Calculated properties

Q: What does DFT-r2SCAN give for an O vacancy with added NH near the interface of amorphous HfO2 on amorphous In2O3 (2.0 Å into the amorphous HfO2 from interface 1) (remark: one site in one model; the passivant doesn't stay bonded at the defect; the defect moves or rebonds away from this site; a nearby site is lower; a lower state of another sort isn't counted; includes a wider rearrangement of the stack; the same calculation in HSE06 missed its lab check)?
A: The (+6/+4) charge transition level above the VBM of amorphous In₂O₃ is 0.33 eV.